UAl2 in Fd-3m, +2.4% uniaxial strain along [001] | PBEsol | density of states within about 0.2 eV of the Fermi energy: 1.795 states/eV per atom | spin polarisation near the Fermi level: 39.54 % | maximum local spin moment: 2.023 μB | strain-induced change in total energy: 6.380 meV/atom | stress along the uniaxial loading direction (positive for tension): 4.414 GPa
SrCdGeSe4 in Ama2 | r2SCAN | electron band mass: 0.46 m₀
Ta3Ru2 in R-3m | r2SCAN | heat of formation: 0.14 eV atom⁻¹
Fe4CuPd2Ni in P4/mmm | PBEsol | average volume per atom: 12.2 A^3/atom
Pb2Hg2S3Te in Pmmm | TM | density of states within about 0.2 eV of the Fermi energy: 0.251 states/eV per atom
Pd3Mn7 in C2/m | HSE06 | net spin moment: 2.91 Bohr magnetons per atom
Y2Cu2In in P4/mbm | SG4 | density of states within about 0.2 eV of the Fermi energy: 0.784 states/eV per atom
Ir2NiCu2Al5 in Cm, (010)-plane biaxial strain: +1.5% | PET-OMAD-S (machine-learned potential) | strain-induced change in total energy: 4.995 meV/atom | ⟨σ∥⟩ (tension positive): 3.637 GPa